DFT results

tin platinum sulfide (SnPtS4) (space group No. 156) by LDA => hole conductivity effective mass (directional harmonic mean) 1.019 m_e
Ge2Si (space group No. 44), at 4 GPa by LDA => hole conductivity effective mass (directional harmonic mean) 0.149 m_e
cadmium mercury zinc sulfide (CdHgZn2S4) (space group No. 8) by PBE => hole conductivity effective mass (directional harmonic mean) 0.287 m_e
HgTiO3 (space group R-3c), -1% uniaxial strain along [1-100] by PBE => hole conductivity effective mass (directional harmonic mean) 3.667 m_e
TiSi2O6 (space group C2) by GLLB-SC => hole conductivity effective mass (directional harmonic mean) 3.798 m_e
ScInN2 (space group R-3m) by LDA => hole conductivity effective mass (directional harmonic mean) 0.413 m_e
GeSi5N8 (space group No. 82) by GLLB-SC (remark: doubtful) => hole conductivity effective mass (directional harmonic mean) 1.429 m_e
SnCSi2O8 (space group No. 71) by mBJ => hole conductivity effective mass (directional harmonic mean) 2.027 m_e
pyrochlore Lu2Hf2O7 (space group Fd-3m) by PBE (remark: doubtful) => hole conductivity effective mass (directional harmonic mean) 1.181 m_e
ScSbO4 (space group I-4) by PBEsol (remark: doubtful) => hole conductivity effective mass (directional harmonic mean) 4.190 m_e
W2MoO9 (space group Cmmm), +2% uniaxial strain along [100] by PBE (remark: doubtful: the gap is so narrow that the bands may be inverted) => hole conductivity effective mass (directional harmonic mean) 1.977 m_e
cadmium zinc telluride (CdZnTe2) (space group No. 115) by PBE => hole conductivity effective mass (directional harmonic mean) 0.152 m_e